Computed values

| Compound | Space group | System | Method | Result |
|---|---|---|---|---|
| Ca3N2 | R-3c | Na on Ca's site, in the growth that favours it most | r2SCAN with HSE06 band edges | formation energy with Fermi level at valence band top (charge +2) 1.33 eV; formation energy with Fermi level at valence band top (charge 0) 2.02 eV; formation energy with Fermi level at valence band top (charge -1) 2.47 eV |
| ScAl3N4 | Cm | Mg on Al's site, site 2a at 0.24 0 0.9 | r2SCAN with HSE06 band edges | emission width at 300 K (electron capture at charge 0) 0.44 eV |
| tetragonal Ag1 Cu1 Zn2 | P4/mmm, tetragonal | (100) face, terminated by 2 Zn, with CuAg beneath | DFT-r2SCAN | work function 3.87 eV |
| monoclinic RbHC4O4Cl6 | C2/c, monoclinic | - | r2SCAN+rVV10 | theoretical layer band gap 4.75 eV |